Relaxed structures from a DFT study of the reaction InMe2* → InMe* + Me* (further dissociation; following InMe3 → InMe2* + Me*; the grafted In is bonded to one N of the surface) on bare TiN(100)

They can include metastable forms and reference structures, such as a clean host or a free molecule. Learned potentials proposed many of the starting structures, and made any amorphous part.

A slab (C3H9InN52Ti52), relaxed in r2SCAN+rVV10 with the first 52 atoms held:
117
Lattice="10.77 0 0 0 10.77 0 0 0 22.5" pbc="T T F"
N 0 0 6
Ti 2.071 0.414 6
N 4.142 0.828 6
Ti 6.214 1.243 6
N 8.285 1.657 6
Ti 10.356 2.071 6
N 1.657 2.485 6
Ti 3.728 2.9 6
N 5.799 3.314 6
Ti 7.87 3.728 6
N 9.942 4.142 6
Ti 1.243 4.557 6
N 3.314 4.971 6
Ti 5.385 5.385 6
N 7.456 5.799 6
Ti 9.527 6.214 6
N 0.828 6.628 6
Ti 2.9 7.042 6
N 4.971 7.456 6
Ti 7.042 7.87 6
N 9.113 8.285 6
Ti 0.414 8.699 6
N 2.485 9.113 6
Ti 4.557 9.527 6
N 6.628 9.942 6
Ti 8.699 10.356 6
Ti 0 0 8.112
N 2.071 0.414 8.112
Ti 4.142 0.828 8.112
N 6.214 1.243 8.112
Ti 8.285 1.657 8.112
N 10.356 2.071 8.112
Ti 1.657 2.485 8.112
N 3.728 2.9 8.112
Ti 5.799 3.314 8.112
N 7.87 3.728 8.112
Ti 9.942 4.142 8.112
N 1.243 4.557 8.112
Ti 3.314 4.971 8.112
N 5.385 5.385 8.112
Ti 7.456 5.799 8.112
N 9.527 6.214 8.112
Ti 0.828 6.628 8.112
N 2.9 7.042 8.112
Ti 4.971 7.456 8.112
N 7.042 7.87 8.112
Ti 9.113 8.285 8.112
N 0.414 8.699 8.112
Ti 2.485 9.113 8.112
N 4.557 9.527 8.112
Ti 6.628 9.942 8.112
N 8.699 10.356 8.112
N 10.768 0.004 10.245
Ti 2.062 0.446 10.222
N 4.141 0.828 10.24
Ti 6.217 1.247 10.23
Ti 10.377 2.09 10.244
N 1.656 2.485 10.244
Ti 3.692 2.891 10.217
N 5.798 3.313 10.248
Ti 7.898 3.727 10.249
Ti 1.242 4.524 10.218
N 3.314 4.968 10.24
Ti 5.395 5.383 10.23
Ti 9.527 6.195 10.231
N 0.83 6.621 10.246
Ti 2.899 7.037 10.223
N 4.971 7.454 10.239
Ti 7.044 7.864 10.233
N 9.114 8.286 10.241
Ti 0.416 8.701 10.222
N 2.484 9.119 10.24
Ti 4.556 9.527 10.225
N 6.627 9.942 10.24
Ti 8.695 10.375 10.234
N 8.291 1.663 10.26
N 9.943 4.141 10.258
N 7.461 5.796 10.25
Ti 0.003 0.002 12.238
Ti 4.144 0.825 12.234
Ti 5.781 3.314 12.233
Ti 3.307 4.969 12.234
Ti 0.831 6.647 12.238
Ti 4.962 7.455 12.237
Ti 9.118 8.287 12.234
Ti 2.487 9.105 12.231
Ti 6.624 9.934 12.237
Ti 8.261 1.629 12.301
N 7.842 3.726 12.34
Ti 10.012 4.16 12.331
Ti 7.44 5.822 12.276
N 2.074 0.401 12.354
N 6.202 1.238 12.367
N 10.371 2.06 12.35
N 3.738 2.901 12.357
N 1.252 4.564 12.371
N 5.376 5.384 12.362
N 9.536 6.234 12.355
N 2.9 7.042 12.388
N 7.039 7.873 12.391
N 0.418 8.7 12.386
N 4.552 9.526 12.385
N 8.701 10.35 12.384
Ti 1.676 2.465 12.548
H 8.181 0.886 14.565
C 1.781 2.389 14.687
In 8.542 3.838 14.682
H 6.965 6.277 14.701
H 2.63 1.795 15.044
C 7.814 1.748 15.142
H 0.862 1.951 15.092
H 1.872 3.399 15.101
H 6.727 1.675 15.21
H 5.951 4.928 15.249
C 6.965 5.332 15.261
H 8.237 1.591 16.14
H 7.217 5.612 16.288

A slab (C3H9InN52Ti52), relaxed in r2SCAN+rVV10 with the first 52 atoms held:
117
Lattice="10.77 0 0 0 10.77 0 0 0 22.5" pbc="T T F"
N 0 0 6
Ti 2.071 0.414 6
N 4.142 0.828 6
Ti 6.214 1.243 6
N 8.285 1.657 6
Ti 10.356 2.071 6
N 1.657 2.485 6
Ti 3.728 2.9 6
N 5.799 3.314 6
Ti 7.87 3.728 6
N 9.942 4.142 6
Ti 1.243 4.557 6
N 3.314 4.971 6
Ti 5.385 5.385 6
N 7.456 5.799 6
Ti 9.527 6.214 6
N 0.828 6.628 6
Ti 2.9 7.042 6
N 4.971 7.456 6
Ti 7.042 7.87 6
N 9.113 8.285 6
Ti 0.414 8.699 6
N 2.485 9.113 6
Ti 4.557 9.527 6
N 6.628 9.942 6
Ti 8.699 10.356 6
Ti 0 0 8.112
N 2.071 0.414 8.112
Ti 4.142 0.828 8.112
N 6.214 1.243 8.112
Ti 8.285 1.657 8.112
N 10.356 2.071 8.112
Ti 1.657 2.485 8.112
N 3.728 2.9 8.112
Ti 5.799 3.314 8.112
N 7.87 3.728 8.112
Ti 9.942 4.142 8.112
N 1.243 4.557 8.112
Ti 3.314 4.971 8.112
N 5.385 5.385 8.112
Ti 7.456 5.799 8.112
N 9.527 6.214 8.112
Ti 0.828 6.628 8.112
N 2.9 7.042 8.112
Ti 4.971 7.456 8.112
N 7.042 7.87 8.112
Ti 9.113 8.285 8.112
N 0.414 8.699 8.112
Ti 2.485 9.113 8.112
N 4.557 9.527 8.112
Ti 6.628 9.942 8.112
N 8.699 10.356 8.112
N 10.768 0.004 10.241
Ti 2.062 0.451 10.224
N 4.143 0.83 10.241
Ti 10.364 2.08 10.245
N 1.655 2.486 10.241
Ti 3.711 2.895 10.227
Ti 7.867 3.714 10.24
N 9.94 4.141 10.249
Ti 1.245 4.519 10.225
N 3.315 4.968 10.24
Ti 5.4 5.36 10.245
Ti 9.525 6.204 10.222
N 0.831 6.622 10.239
Ti 2.904 7.036 10.22
N 4.973 7.45 10.242
Ti 7.043 7.863 10.228
N 9.114 8.288 10.238
Ti 0.417 8.706 10.223
N 2.485 9.12 10.239
Ti 4.554 9.53 10.22
N 6.625 9.946 10.239
Ti 8.694 10.375 10.225
Ti 6.22 1.269 10.253
N 8.288 1.659 10.268
N 5.795 3.312 10.267
N 7.459 5.793 10.251
Ti 0.008 0.001 12.236
Ti 4.136 0.82 12.233
Ti 3.3 4.972 12.234
Ti 0.829 6.644 12.228
Ti 4.969 7.449 12.236
Ti 9.122 8.288 12.23
Ti 2.489 9.103 12.228
Ti 6.621 9.927 12.231
N 10.368 2.07 12.349
N 3.712 2.897 12.325
N 7.858 3.712 12.31
Ti 9.976 4.166 12.264
Ti 7.473 5.838 12.279
N 9.543 6.231 12.342
N 2.072 0.404 12.36
N 6.201 1.223 12.387
Ti 8.272 1.626 12.358
Ti 5.777 3.313 12.37
N 1.242 4.569 12.37
N 5.376 5.396 12.37
N 2.9 7.044 12.384
N 7.045 7.872 12.393
N 0.419 8.701 12.385
N 4.552 9.522 12.381
N 8.705 10.341 12.357
Ti 1.65 2.481 12.544
H 8.141 0.714 14.428
H 4.888 2.813 14.387
C 1.652 2.511 14.69
In 7.93 3.874 14.662
C 8.507 1.637 14.903
C 5.641 3.459 14.865
H 1.599 1.501 15.112
H 9.58 1.536 15.067
H 2.555 2.989 15.085
H 0.788 3.075 15.056
H 5.146 4.399 15.117
H 5.834 2.922 15.801
H 8.013 1.603 15.881

A slab (C3H9InN52Ti52), relaxed in r2SCAN+rVV10 with the first 52 atoms held:
117
Lattice="10.77 0 0 0 10.77 0 0 0 22.5" pbc="T T F"
N 0 0 6
Ti 2.071 0.414 6
N 4.142 0.828 6
Ti 6.214 1.243 6
N 8.285 1.657 6
Ti 10.356 2.071 6
N 1.657 2.485 6
Ti 3.728 2.9 6
N 5.799 3.314 6
Ti 7.87 3.728 6
N 9.942 4.142 6
Ti 1.243 4.557 6
N 3.314 4.971 6
Ti 5.385 5.385 6
N 7.456 5.799 6
Ti 9.527 6.214 6
N 0.828 6.628 6
Ti 2.9 7.042 6
N 4.971 7.456 6
Ti 7.042 7.87 6
N 9.113 8.285 6
Ti 0.414 8.699 6
N 2.485 9.113 6
Ti 4.557 9.527 6
N 6.628 9.942 6
Ti 8.699 10.356 6
Ti 0 0 8.112
N 2.071 0.414 8.112
Ti 4.142 0.828 8.112
N 6.214 1.243 8.112
Ti 8.285 1.657 8.112
N 10.356 2.071 8.112
Ti 1.657 2.485 8.112
N 3.728 2.9 8.112
Ti 5.799 3.314 8.112
N 7.87 3.728 8.112
Ti 9.942 4.142 8.112
N 1.243 4.557 8.112
Ti 3.314 4.971 8.112
N 5.385 5.385 8.112
Ti 7.456 5.799 8.112
N 9.527 6.214 8.112
Ti 0.828 6.628 8.112
N 2.9 7.042 8.112
Ti 4.971 7.456 8.112
N 7.042 7.87 8.112
Ti 9.113 8.285 8.112
N 0.414 8.699 8.112
Ti 2.485 9.113 8.112
N 4.557 9.527 8.112
Ti 6.628 9.942 8.112
N 8.699 10.356 8.112
N 10.767 0.008 10.244
Ti 2.059 0.454 10.225
N 4.142 0.832 10.244
Ti 6.212 1.282 10.236
N 8.288 1.658 10.25
Ti 3.728 2.899 10.235
N 5.798 3.311 10.248
N 9.939 4.141 10.236
Ti 1.246 4.519 10.232
N 3.315 4.968 10.243
Ti 5.397 5.345 10.225
N 7.46 5.792 10.245
Ti 9.532 6.199 10.224
N 0.833 6.623 10.241
Ti 2.904 7.035 10.223
N 4.972 7.448 10.239
Ti 7.04 7.863 10.224
N 9.113 8.285 10.237
Ti 0.417 8.706 10.223
N 2.484 9.122 10.239
Ti 4.553 9.534 10.223
N 6.624 9.947 10.239
Ti 8.695 10.372 10.227
Ti 10.363 2.093 10.265
N 1.657 2.487 10.252
Ti 7.864 3.709 10.264
Ti 4.146 0.831 12.239
Ti 3.308 4.968 12.238
Ti 7.45 5.805 12.243
Ti 0.839 6.653 12.232
Ti 4.965 7.459 12.229
Ti 9.114 8.281 12.227
Ti 2.492 9.11 12.229
Ti 6.62 9.914 12.227
Ti 0.003 10.762 12.24
Ti 8.249 1.614 12.288
N 3.726 2.9 12.339
Ti 9.982 4.206 12.273
N 2.073 0.403 12.357
N 6.202 1.228 12.364
N 10.356 2.062 12.39
N 7.86 3.729 12.381
N 1.253 4.573 12.366
N 5.384 5.395 12.358
N 9.533 6.232 12.366
N 2.903 7.045 12.386
N 7.04 7.866 12.389
N 0.417 8.703 12.389
N 4.554 9.524 12.385
N 8.697 10.338 12.356
Ti 1.661 2.47 12.526
Ti 5.797 3.327 12.528
H 7.541 0.858 14.494
C 1.762 2.364 14.692
C 5.714 3.399 14.686
In 9.347 3.171 14.794
H 2.735 1.961 14.999
H 4.802 3.909 15.019
C 8.366 1.182 15.14
H 1.003 1.697 15.126
H 5.711 2.4 15.133
H 6.56 3.956 15.116
H 9.092 0.372 15.221
H 1.66 3.351 15.158
H 7.908 1.349 16.12

A slab (C3H9InN52Ti52), relaxed in r2SCAN+rVV10 with the first 52 atoms held:
117
Lattice="10.77 0 0 0 10.77 0 0 0 22.5" pbc="T T F"
N 0 0 6
Ti 2.071 0.414 6
N 4.142 0.828 6
Ti 6.214 1.243 6
N 8.285 1.657 6
Ti 10.356 2.071 6
N 1.657 2.485 6
Ti 3.728 2.9 6
N 5.799 3.314 6
Ti 7.87 3.728 6
N 9.942 4.142 6
Ti 1.243 4.557 6
N 3.314 4.971 6
Ti 5.385 5.385 6
N 7.456 5.799 6
Ti 9.527 6.214 6
N 0.828 6.628 6
Ti 2.9 7.042 6
N 4.971 7.456 6
Ti 7.042 7.87 6
N 9.113 8.285 6
Ti 0.414 8.699 6
N 2.485 9.113 6
Ti 4.557 9.527 6
N 6.628 9.942 6
Ti 8.699 10.356 6
Ti 0 0 8.112
N 2.071 0.414 8.112
Ti 4.142 0.828 8.112
N 6.214 1.243 8.112
Ti 8.285 1.657 8.112
N 10.356 2.071 8.112
Ti 1.657 2.485 8.112
N 3.728 2.9 8.112
Ti 5.799 3.314 8.112
N 7.87 3.728 8.112
Ti 9.942 4.142 8.112
N 1.243 4.557 8.112
Ti 3.314 4.971 8.112
N 5.385 5.385 8.112
Ti 7.456 5.799 8.112
N 9.527 6.214 8.112
Ti 0.828 6.628 8.112
N 2.9 7.042 8.112
Ti 4.971 7.456 8.112
N 7.042 7.87 8.112
Ti 9.113 8.285 8.112
N 0.414 8.699 8.112
Ti 2.485 9.113 8.112
N 4.557 9.527 8.112
Ti 6.628 9.942 8.112
N 8.699 10.356 8.112
N 10.766 0.008 10.245
Ti 2.06 0.454 10.226
N 4.141 0.831 10.244
Ti 6.211 1.282 10.236
N 8.288 1.658 10.25
Ti 3.728 2.899 10.235
N 5.798 3.312 10.248
N 9.939 4.141 10.236
Ti 1.246 4.52 10.232
N 3.315 4.968 10.244
Ti 5.397 5.345 10.225
N 7.46 5.792 10.245
Ti 9.532 6.199 10.224
N 0.833 6.623 10.241
Ti 2.904 7.035 10.223
N 4.972 7.448 10.24
Ti 7.04 7.862 10.224
N 9.113 8.285 10.237
Ti 0.417 8.706 10.223
N 2.484 9.121 10.239
Ti 4.553 9.534 10.223
N 6.624 9.947 10.239
Ti 8.695 10.371 10.227
Ti 10.363 2.093 10.265
N 1.657 2.488 10.252
Ti 7.864 3.709 10.264
Ti 4.146 0.83 12.239
Ti 3.309 4.968 12.239
Ti 7.45 5.804 12.243
Ti 0.839 6.652 12.232
Ti 4.965 7.459 12.229
Ti 9.114 8.281 12.228
Ti 2.492 9.11 12.229
Ti 6.621 9.915 12.228
Ti 0.003 10.762 12.24
Ti 8.25 1.615 12.286
N 3.727 2.899 12.339
Ti 9.981 4.206 12.274
N 2.073 0.403 12.357
N 6.203 1.228 12.364
N 10.356 2.062 12.39
N 7.86 3.729 12.38
N 1.253 4.572 12.366
N 5.384 5.395 12.358
N 9.533 6.232 12.367
N 2.903 7.045 12.386
N 7.04 7.866 12.388
N 0.417 8.703 12.389
N 4.554 9.524 12.385
N 8.697 10.339 12.357
Ti 1.661 2.47 12.526
Ti 5.797 3.326 12.528
H 7.538 0.87 14.506
C 1.765 2.362 14.692
C 5.715 3.397 14.686
In 9.364 3.16 14.793
H 2.738 1.958 14.997
H 4.81 3.918 15.019
C 8.371 1.179 15.148
H 1.007 1.694 15.128
H 5.699 2.397 15.132
H 6.569 3.942 15.114
H 9.09 0.36 15.218
H 1.664 3.348 15.16
H 7.925 1.344 16.133

A slab (C3H9InN52Ti52), relaxed in r2SCAN+rVV10 with the first 52 atoms held:
117
Lattice="10.77 0 0 0 10.77 0 0 0 22.5" pbc="T T F"
N 0 0 6
Ti 2.071 0.414 6
N 4.142 0.828 6
Ti 6.214 1.243 6
N 8.285 1.657 6
Ti 10.356 2.071 6
N 1.657 2.485 6
Ti 3.728 2.9 6
N 5.799 3.314 6
Ti 7.87 3.728 6
N 9.942 4.142 6
Ti 1.243 4.557 6
N 3.314 4.971 6
Ti 5.385 5.385 6
N 7.456 5.799 6
Ti 9.527 6.214 6
N 0.828 6.628 6
Ti 2.9 7.042 6
N 4.971 7.456 6
Ti 7.042 7.87 6
N 9.113 8.285 6
Ti 0.414 8.699 6
N 2.485 9.113 6
Ti 4.557 9.527 6
N 6.628 9.942 6
Ti 8.699 10.356 6
Ti 0 0 8.112
N 2.071 0.414 8.112
Ti 4.142 0.828 8.112
N 6.214 1.243 8.112
Ti 8.285 1.657 8.112
N 10.356 2.071 8.112
Ti 1.657 2.485 8.112
N 3.728 2.9 8.112
Ti 5.799 3.314 8.112
N 7.87 3.728 8.112
Ti 9.942 4.142 8.112
N 1.243 4.557 8.112
Ti 3.314 4.971 8.112
N 5.385 5.385 8.112
Ti 7.456 5.799 8.112
N 9.527 6.214 8.112
Ti 0.828 6.628 8.112
N 2.9 7.042 8.112
Ti 4.971 7.456 8.112
N 7.042 7.87 8.112
Ti 9.113 8.285 8.112
N 0.414 8.699 8.112
Ti 2.485 9.113 8.112
N 4.557 9.527 8.112
Ti 6.628 9.942 8.112
N 8.699 10.356 8.112
Ti 2.06 0.438 10.244
N 4.141 0.83 10.241
Ti 6.207 1.279 10.224
N 8.286 1.661 10.245
Ti 10.366 2.092 10.248
Ti 3.74 2.903 10.227
N 5.799 3.315 10.237
Ti 7.859 3.726 10.233
Ti 1.238 4.529 10.245
N 3.313 4.97 10.242
Ti 5.394 5.351 10.222
N 7.457 5.799 10.244
Ti 9.532 6.199 10.227
N 0.831 6.622 10.245
Ti 2.9 7.04 10.224
N 4.972 7.45 10.24
Ti 7.041 7.865 10.223
N 9.113 8.282 10.238
Ti 0.415 8.701 10.226
N 2.484 9.119 10.241
Ti 4.555 9.532 10.222
N 6.627 9.948 10.24
Ti 8.703 10.362 10.23
N 10.769 0.006 10.252
N 1.663 2.487 10.267
N 9.939 4.14 10.26
Ti 4.156 0.824 12.236
Ti 8.246 1.654 12.24
Ti 3.317 4.98 12.234
Ti 7.447 5.799 12.243
Ti 0.833 6.631 12.243
Ti 4.969 7.465 12.23
Ti 9.11 8.277 12.234
Ti 2.488 9.114 12.235
Ti 6.632 9.929 12.229
N 10.361 2.044 12.331
N 3.744 2.905 12.321
N 7.854 3.733 12.331
Ti 9.934 4.187 12.338
Ti 10.762 10.749 12.266
N 2.081 0.401 12.37
N 6.216 1.233 12.364
Ti 1.681 2.483 12.389
N 1.255 4.574 12.371
N 5.383 5.398 12.361
N 9.523 6.219 12.391
N 2.903 7.045 12.385
N 7.039 7.872 12.386
N 0.413 8.697 12.389
N 4.558 9.526 12.385
N 8.688 10.352 12.367
Ti 5.794 3.322 12.531
H 2.842 2.763 14.464
In 10.326 2.614 14.69
C 5.764 3.298 14.676
C 1.905 2.332 14.831
H 10.612 10.542 14.816
H 2.085 1.281 15.067
H 5.411 2.338 15.069
H 6.779 3.463 15.058
H 5.12 4.082 15.089
H 8.955 0.186 15.314
C 9.996 0.505 15.36
H 1.772 2.86 15.786
H 10.33 0.457 16.4

A slab (C3H9InN52Ti52), relaxed in r2SCAN+rVV10 with the first 52 atoms held:
117
Lattice="10.77 0 0 0 10.77 0 0 0 22.5" pbc="T T F"
N 0 0 6
Ti 2.071 0.414 6
N 4.142 0.828 6
Ti 6.214 1.243 6
N 8.285 1.657 6
Ti 10.356 2.071 6
N 1.657 2.485 6
Ti 3.728 2.9 6
N 5.799 3.314 6
Ti 7.87 3.728 6
N 9.942 4.142 6
Ti 1.243 4.557 6
N 3.314 4.971 6
Ti 5.385 5.385 6
N 7.456 5.799 6
Ti 9.527 6.214 6
N 0.828 6.628 6
Ti 2.9 7.042 6
N 4.971 7.456 6
Ti 7.042 7.87 6
N 9.113 8.285 6
Ti 0.414 8.699 6
N 2.485 9.113 6
Ti 4.557 9.527 6
N 6.628 9.942 6
Ti 8.699 10.356 6
Ti 0 0 8.112
N 2.071 0.414 8.112
Ti 4.142 0.828 8.112
N 6.214 1.243 8.112
Ti 8.285 1.657 8.112
N 10.356 2.071 8.112
Ti 1.657 2.485 8.112
N 3.728 2.9 8.112
Ti 5.799 3.314 8.112
N 7.87 3.728 8.112
Ti 9.942 4.142 8.112
N 1.243 4.557 8.112
Ti 3.314 4.971 8.112
N 5.385 5.385 8.112
Ti 7.456 5.799 8.112
N 9.527 6.214 8.112
Ti 0.828 6.628 8.112
N 2.9 7.042 8.112
Ti 4.971 7.456 8.112
N 7.042 7.87 8.112
Ti 9.113 8.285 8.112
N 0.414 8.699 8.112
Ti 2.485 9.113 8.112
N 4.557 9.527 8.112
Ti 6.628 9.942 8.112
N 8.699 10.356 8.112
N 10.767 0.008 10.244
Ti 2.059 0.455 10.226
N 4.141 0.832 10.244
Ti 6.211 1.28 10.236
N 8.288 1.659 10.25
Ti 3.728 2.899 10.235
N 5.798 3.311 10.248
N 9.939 4.141 10.236
Ti 1.247 4.52 10.232
N 3.315 4.968 10.244
Ti 5.398 5.345 10.225
N 7.46 5.792 10.245
Ti 9.532 6.199 10.224
N 0.833 6.623 10.241
Ti 2.903 7.036 10.224
N 4.972 7.447 10.24
Ti 7.039 7.862 10.224
N 9.113 8.285 10.237
Ti 0.418 8.704 10.223
N 2.485 9.122 10.239
Ti 4.554 9.535 10.223
N 6.624 9.946 10.239
Ti 8.694 10.372 10.227
Ti 10.364 2.093 10.265
N 1.657 2.488 10.252
Ti 7.863 3.71 10.263
Ti 4.146 0.831 12.239
Ti 3.31 4.967 12.239
Ti 7.45 5.804 12.242
Ti 0.838 6.652 12.232
Ti 4.965 7.46 12.229
Ti 9.114 8.281 12.228
Ti 2.492 9.11 12.229
Ti 6.621 9.915 12.227
Ti 0.002 10.762 12.239
Ti 8.25 1.615 12.285
N 3.727 2.9 12.339
Ti 9.981 4.207 12.274
N 2.073 0.404 12.357
N 6.203 1.228 12.365
N 10.356 2.062 12.391
N 7.86 3.729 12.38
N 1.253 4.572 12.365
N 5.384 5.395 12.359
N 9.532 6.232 12.367
N 2.904 7.044 12.386
N 7.04 7.867 12.389
N 0.417 8.703 12.389
N 4.554 9.524 12.385
N 8.697 10.339 12.356
Ti 1.66 2.47 12.524
Ti 5.798 3.326 12.529
H 7.561 0.873 14.51
C 1.763 2.362 14.692
C 5.718 3.396 14.687
In 9.381 3.16 14.794
H 2.737 1.959 14.995
H 4.8 3.892 15.022
H 1.008 1.692 15.13
H 5.732 2.397 15.134
H 6.557 3.967 15.11
H 9.112 0.363 15.221
C 8.392 1.18 15.155
H 1.662 3.347 15.16
H 7.944 1.339 16.141
